Simulation summary

1. tetragonal (P42/nmc) HfO2 with Y on 12.5% of the cation sites and compensating vacancies on 3.12% of the O sites, clamped to the polar phase's (111) plane at -2% biaxial strain, in its own lowest orientation, one quasi-random Hf28Y4O62 cell: r2SCAN+rVV10 (remark: the tetragonal cell is distorted, and is tetragonal only on average) density 9.970 g/cm³, effective polar phonon frequency 205 cm-1
2. CuAl2 in I4/mcm, randomly placed Rh atoms on Cu sites, 11.9 per 100 lattice sites, or 36% of the Cu sites: GGA-PBEsol density 4.91 g/cm³, volume change from the perfect crystal with as many sites (uncertain by 0.5 points or more) 2.3 %
3. tetragonal P42/nmc ZrO$_2$ with Sc substituting 12.5% of the cation sites and charge-compensating vacancies on 3.12% of the O sites, epitaxially strained to the (111) plane of the polar phase at +2% biaxial strain, in its own lowest-energy orientation, single Zr$_{28}$Sc$_4$O$_{62}$ SQS: r2SCAN+rVV10 (remark: the tetragonal cell is distorted, and is tetragonal only on average) density 5.690 g/cm³, effective polar phonon frequency 237 cm-1
4. solid Co(C9H18N)4 (C9H18N has SMILES CC(C)(C)C(=[N-])C(C)(C)C), molecular crystal, space group P-1, 2 formula units per primitive cell: rev-vdW-DF2 density 1.094 g/cm³
5. Al in Fm$\bar{3}$m, cubic, titanium atoms randomly occupying aluminum lattice sites, concentration of 5.8 per 100 host sites: GGA-PBEsol density 2.90 g/cm³, volume change from the perfect crystal with as many sites (uncertain by 0.5 points or more) -0.5 %
6. O-deficient, Ga-doped monoclinic Hf$_{0.75}$Zr$_{0.25}$O$_2$ (P21/c), 12.5% of cation sites holding Ga and 3.12% of O sites empty for charge neutrality, stress-free, Hf$_{21}$Zr$_7$Ga$_4$O$_{62}$ SQS supercell, one configuration: r2SCAN+rVV10 density 8.576 g/cm³, effective polar phonon frequency 335 cm-1
7. ZrO$_2$:Sn (Pca2₁, Sn on 6.25% of cation sites), (111) thin film under -2% biaxial strain, one quasirandom Zr$_{30}$Sn$_2$O$_{64}$ supercell: r2SCAN+rVV10 density 6.274 g/cm³, effective polar phonon frequency 320 cm-1
8. solid Ga(C9H16NO2)3 (C9H16NO2 has SMILES CCOCCN=C(C)C=C(C)[O-]), molecular crystal, sp. gr. P21/c, Z(primitive) = 4: rev-vdW-DF2 density 1.301 g/cm³, lattice constant along the unique axis 8.537 Å
9. amorphous-phase Ni$_{36}$Al$_{54}$O$_{10}$, formed by rapid cooling of the melt: GGA-PBEsol (remark: its elements have begun to separate, so it may depend on the cell's size; a learned potential made the glass) density 4.79 g/cm³
10. tetragonal (P42/nmc) Hf0.5Zr0.5O2 with Al on 6.25% of the cation sites and H on 3.12% of the anion sites, stress-free, one quasi-random Hf15Zr15Al2O62H2 cell: r2SCAN+rVV10 (remark: the tetragonal cell is distorted, and is tetragonal only on average) density 7.969 g/cm³
11. Pca2₁ Hf$_{0.5}$Zr$_{0.5}$O$_2$ with 6.25% Y on cation sites and 3.12% Cl on anion sites, stress-free, Hf$_{15}$Zr$_{15}$Y$_2$O$_{62}$Cl$_2$ SQS supercell, one configuration: r2SCAN+rVV10 density 7.971 g/cm³, effective polar phonon frequency 298 cm-1
12. solid Ta(hmds)(CH2tBu)2(C3H9NSi) (CH2tBu has SMILES CC(C)(C)[CH2-], C3H9NSi has SMILES C[Si](C)(C)[N-2]), molecular crystal, sp. gr. P$\bar{1}$, Z(primitive) = 4: rev-vdW-DF2 density 1.386 g/cm³
13. solid Gd(C5H4SiMe3)3 (C5H4SiMe3 has SMILES C[Si](C)(C)c1cc[cH-]c1), molecular crystal, space group Pbca, 8 formula units per primitive cell: rev-vdW-DF2 density 1.465 g/cm³, shortest lattice constant 8.174 Å, middle lattice constant 21.955 Å, longest lattice constant 28.747 Å
14. ZnO (wurtzite), Ca content 25% of cation sites, (0001) thin film under +3% biaxial strain, one quasirandom Zn$_{36}$Ca$_{12}$O$_{48}$ supercell: r2SCAN+rVV10 density 4.803 g/cm³, effective polar phonon frequency (perpendicular to c) 370 cm-1, effective polar phonon frequency (along c) 308 cm-1
15. tetragonal P42/nmc HfO$_2$ with Y substituting 6.25% of the cation sites and H substituting 3.12% of the anion sites, stress-free, Hf$_{30}$Y$_2$O$_{62}$H$_2$ SQS supercell, one configuration: r2SCAN+rVV10 density 10.218 g/cm³, effective polar phonon frequency 158 cm-1
16. amorphous Ru80P20: r²SCAN (remark: not checked against measurements; a learned potential made the glass) density 10.66 g/cm³, rough bulk modulus 290 GPa